First-principles data

WC run on Ca2AuN [Fm-3m], at 2.5 GPa (remark: doubtful: the gap is so narrow that the bands may be inverted) finished: hole mass (harmonic mean over directions) = 0.232 m_e
DFT-PBE run on In2GeS [R3m, No. 160] finished: formation energy = -0.2 eV per atom
DFT (LDA) run on wurtzite ZnO finished: bulk modulus = 162 GPa [experimental value: bulk modulus 143 GPa (hexagonal, 293 K, polycrystal average from single-crystal data)]
GFN1-xTB (tight binding) run on indium gallium nitride InGaN2 [P-4m2, No. 115], +1.8% shear, axes [110] and [001] (remark: without LO-TO splitting) finished: highest zone-center phonon frequency = 437 cm⁻¹
DFT-PBEsol run on hafnium niobium titanium oxide Hf2NbTiO8 [P-42m, No. 111], (001) biaxial strain, ε = +1.5% (remark: doubtful) finished: density of states within about 0.4 eV of the Fermi level = 0.372 states/eV per atom
DFT-PBEsol run on gallium aluminum arsenide Ga3AlAs4 [P3m1, No. 156] finished: calculated smallest direct gap = 0.585 eV [experimental value: Ga0.75Al0.25As (alloy, F-43m): band gap 1.81 eV (film, 300 K, direct, reflectivity)]
DFT-PBEsol run on trigonal Te finished: lattice constant a = 4.297 Å, lattice constant c = 5.950 Å, density = 6.681 g/cm³, mean distance to the nearest neighbour = 2.904 Å, shortest distance from Te to its first shell of neighbours = 2.904 Å, longest distance from Te to its first shell of neighbours = 2.904 Å [experimental value: a = 4.457, c = 5.929 Å (trigonal, 300 K), density 6.24 g/cm³ (hexagonal (trigonal symmetry), 298 K)]
MACE-MPA-0 (machine-learned potential) run on Ta4TiNbC2N4 [P3m1, No. 156] finished: elastic constant C44 = 40.67 GPa
SevenNet-l3i5+D3(BJ) (machine-learned potential) run on In2AlN3 [Imm2] finished: lowest optical phonon at the zone centre (negative if imaginary) = 106.2 cm⁻¹
MACE-MPA-0 (machine-learned potential) run on Li2TaNbO6 [R3], -1.5% biaxial strain in the (0001) plane finished: volume = 11 Å³ per atom
PET-OMat-S (machine-learned potential) run on SiSe2 [I-42d] (remark: doubtful: it includes the strain energy of another functional's geometry) finished: energy relative to the Ibam structure = 12.27 meV/atom
DFT (r2SCAN) run on C15 ScAl2 [Fd-3m], +4.5% biaxial strain in the (001) plane, other dimensions held finished: density of states within about 0.2 eV of the Fermi level = 0.587 states/eV per atom, energy relative to the unstrained cell = 49.78 meV/atom, mean in-plane stress, positive in tension = 8.815 GPa